Computed values

r2SCAN+rVV10 gives AsP3 (space group Cm, monoclinic) a mean electron effective mass of 0.27 electron masses.

r2SCAN+U predicts that NiEuF5 (space group C2/c, monoclinic) has a mean electron effective mass of 21.00 electron masses.

DFT (r2SCAN) gives LiGeSbO5 (space group C2/c) a mean electron effective mass of 0.42 electron masses.

DFT (r2SCAN) predicts that Na2BeO2 (sodium beryllate) (space group P2_1/c, monoclinic) has a mean electron effective mass of 0.51 electron masses.

r2SCAN+rVV10 gives CdPb2O2IBr (space group Cm, monoclinic) a mean electron effective mass of 0.48 electron masses.

r2SCAN+rVV10 gives OsLa6Cl10 (space group P-1, triclinic) a mean electron effective mass of 3.20 electron masses.

DFT (r2SCAN) gives Cu2CaGeS4 (space group I-42m, tetragonal) a mean electron effective mass of 0.64 electron masses.

DFT (r2SCAN) predicts that Mg2CrTaN4 (space group P2/m) has a mean electron effective mass of 0.50 electron masses.

DFT (r2SCAN) predicts that RbAlW2O8 (rubidium aluminum tungstate) (space group P-3m1, trigonal) has a mean electron effective mass of 5.70 electron masses.

r2SCAN+U predicts that Li2CeCoO4 (space group I-42m) has a mean electron effective mass of 12.00 electron masses.

r2SCAN+U+rVV10 gives MoO2 (molybdenum dioxide) (space group R3m, rhombohedral) a mean electron effective mass of 0.59 electron masses.

r2SCAN+U predicts that MnVP4O14 (space group P1, triclinic) has a mean electron effective mass of 3.70 electron masses.

r2SCAN+rVV10 gives TiBeCs2S4 (space group Fddd, orthorhombic) a mean electron effective mass of 1.70 electron masses.

r2SCAN+rVV10 gives Ag5LaTe4 (space group Immm, orthorhombic) a mean electron effective mass of 0.06 electron masses.

r2SCAN+rVV10 gives C10H8CdN2O2S2 (space group P2_1/c, monoclinic) a mean electron effective mass of 7.10 electron masses.

r2SCAN+rVV10 gives Cs2CaHgCl6 (space group Fm-3m) a mean electron effective mass of 0.49 electron masses.